Computed values

1. Hg2Zn3Se2Te3 (R3m, No. 160): Stillinger-Weber (force field) volume 28.0 Å3/atom